Simulation summary

Within binary-encounter-Bethe (BEB) theory on G0W0 levels//ωB97X-D3(BJ), gaseous Mo(CO)2(N2) (name: dicarbonyl(dinitrogen)molybdenum) (remark: not checked against measurements) is found to have a total electron ionization cross section at 8 eV of 0.171 Å², a total electron ionization cross section at 10 eV of 1.31 Å², a total electron ionization cross section at 12 eV of 2.35 Å², a total electron ionization cross section at 15 eV of 3.78 Å², a total electron ionization cross section at 20 eV of 7.04 Å² and a total electron ionization cross section at 30 eV of 11.7 Å².
Within harmonic transition-state theory on RPBE//rev-vdW-DF2, the reaction Ni(EtCp)2* → Ni(EtCp)* + (EtCp)* on Ni/Si-terminated NiSi(111) precovered with 2.6 N(CH3)2 per nm² (1.54 nm² cell) (remark: a lower path may have been missed; any barrier to entering the layer is left out; only an estimate, as no saddle converged; may be too fast, as any rise to the separated fragments isn't counted) is found to have a log10 of the probability of reaction per impinging gas molecule at 300 °C, provided the layer does not block it of -26.4.
Within HSE06 on r2SCAN geometries, an O atom (bonded to 2 Ga and 2 Zn at 1.93 to 2.01 Å) in amorphous Ga-Zn-O with Ga:Zn = 2:1 (undefected host, quenched structure no. 4) (remark: such values missed their lab check; a learned potential made the glass) is found to have a ¹⁷O quadrupolar coupling constant C_Q of 2.68 MHz.
Ga in place of one Si atom 4.5 Å below the Mo/Si-terminated tetragonal MoSi2(110) surface was studied in rev-vdW-DF2, where its z(Ga) − z(top atoms of clean surface) equals -4.54 Å, its distance of Ga from the ideal lattice position equals 0.03 Å, its r(Ga–nearest Si) equals 2.61 Å, its r(Ga–nearest Mo) equals 2.65 Å, its Bader charge on Ga equals 0.10 e and its maximum host-atom displacement Δr_max equals 0.07 Å.
Ir on the Al site (Ir_{Al}) in zinc-blende AlP (No. 216) was studied in r2SCAN (remark: this charge state isn't settled), where its closest iridium–phosphorus distance, charge state 0 equals 2.30 Å, its off-center distance of the Ir dopant, charge state 0 equals 0.19 Å, its closest iridium–phosphorus distance, charge state -1 equals 2.34 Å and its off-center distance of the Ir dopant, charge state -1 equals 0.01 Å.
Within r2SCAN, Pd dissolved in orthorhombic Ni2Si (No. 62) (Δμ_i ≤ 0 and vacancy E_f ≥ 0 as the only bounds on the rich limits, no limits from other compounds) (remark: not checked against measurements; this route is in doubt) is found to have an equilibrium interstitial diffusion activation energy Q in the Ni-rich limit, measured from its lowest-energy site of 4.33 eV and an equilibrium interstitial diffusion activation energy Q in the Si-rich limit, measured from its lowest-energy site of 5.12 eV.
Within HSE06, V_Ga near the SiO2/(1-100)-oriented GaN interface (d = 4.3 Å from interface 2 into GaN, NN: 4 N) (remark: one site in one model) is found to have an integrated spin density in charge state -1 of 2 μB, a minimum nitrogen–nitrogen separation across the vacancy in the -1 charge state of 3.46 Å and a largest atomic Hirshfeld spin population, on N, charge state -1 of 0.76 μB.
Within PBEsol on HSE06 geometries, Tc on the Ti site (Tc_{Ti}) in antiferrodistortive O3SrTi (charge 0, spin 3/2, about C1 symmetry, nucleus: O with 1 Ti at 1.96 Å, 1 Tc at 1.97 Å and 3 Sr at 2.73 to 2.78 Å, 1.97 Å from the atom with the most spin, mean of 2 alike) (remark: some of the distortion may be the host's own) is found to have a ¹⁷O hyperfine coupling (A_xx + A_yy + A_zz)/3 of 0.70 MHz, an A_dip(¹⁷O) (A∥ = A_iso + 2A_dip) of 2.65 MHz, an electric quadrupole interaction constant eQV_zz/h of O-17 of -2.35 MHz and a Voronoi spin population of the atom of 0.115 electrons.
Lu on the Hf site (Lu_{Hf}) in ferroelectric orthorhombic HfO2 (charge +1, spin 1, about C1 symmetry, nucleus: Lu with 7 O at 2.13 to 2.39 Å, part of the defect, 2.35 Å from the atom with the most spin) was studied in HSE06 (remark: a lower, rearranged state exists; the electron may be partly the host's own; the isotropic part lacks core polarization), where its principal hyperfine value of Lu-175, smallest in magnitude equals 0.91 MHz, its principal ¹⁷⁵Lu hyperfine value (middle in size) equals -8.39 MHz and its principal ¹⁷⁵Lu hyperfine value (largest in size) equals -12.4 MHz.
Within ωB97M-V/SMD//B3LYP-D4, TS1 for In–P bond cleavage in In(OH)2(H2O)-PH2 (InP cluster model) by aqueous OH⁻ (4 further explicit waters, etchant at 1 mol/L, hydrolysis; at this point: In-P breaks) is found to have an In(central)–P(leaving) Wiberg index of 0.14, a charge of the central In in Knizia's intrinsic atomic orbital scheme of 1.53 e and an intrinsic atomic orbital (IAO) charge of the departing phosphorus of -0.67 e.
Within binary-encounter-Bethe (BEB) theory on G0W0 levels//ωB97X-D3(BJ), gaseous BMe2(OH) (name: hydroxydimethylborane) (remark: not checked against measurements) is found to have a Maxwellian electron-impact ionization rate coefficient at T_e = 2 eV of 1.1e-16 m³/s, a Maxwellian electron-impact ionization rate coefficient at T_e = 3 eV of 1.3e-15 m³/s, a Maxwellian electron-impact ionization rate coefficient at T_e = 5 eV of 1e-14 m³/s and a Maxwellian electron-impact ionization rate coefficient at T_e = 10 eV of 6.3e-14 m³/s.
Within r2SCAN, a Ga atom (bonded to 5 O; 3.61 Å from the defect) at interstitial H (charge -1; as H on metal; nearest metals Ga at 1.6 Å, Ga at 2.3 Å, Ga at 2.6 Å, Ga at 3.0 Å and Ga at 3.2 Å) in amorphous Ga-Zn-O with Ga:Zn = 5:1 (remark: not checked against measurements; a learned potential made the glass; usually not the lowest form at this charge; without the cell's charged background, about 0.2 eV higher per unit of positive charge; with the core hole its sign may differ) is found to have a Ga 1s binding energy shift without final-state effects, relative to the Ga average in the defect-free film of -0.01 eV and a Ga 1s BE shift (initial state only, same atom, defective minus pristine) of -0.14 eV.